First-principles data

* YOsIrB2 in F222, no spin: r2SCAN meta-GGA shear modulus 57 GPa, Young's modulus 157 GPa
* Nb-Re-Al compound NbRe2Al in Fm-3m, No. 225, no spin: r2SCAN meta-GGA formation energy -0.23 eV per atom